Simulation summary

compound & method & remark & activation energy difference relative to bulk diffusion, along the easiest direction [eV] & Q$_{gb}$,min − Q$_{bulk}$ + E$_{seg}$ [eV] \\
\hline
Mn transport along the Σ9 (221) symmetric [1$\bar{1}$0]-tilt grain boundary in face-centered cubic Cu & RPBE & the same calculation in r2SCAN missed its lab check; may depend on the cell's width & -0.80 & -0.83 \\
Cu diffusion along the Σ7 (321)[-111] symmetric tilt grain boundary in fcc Au & RPBE & the same calculation in r2SCAN missed its lab check; may depend on the cell's width & -0.19 & -0.25 \\
diffusion of Ga along the boundary of a Σ7 (321)[$\bar{1}$11] symmetric tilt bicrystal of fcc Al & RPBE & the same calculation in r2SCAN missed its lab check; may depend on the cell's width & -0.40 & -0.58 \\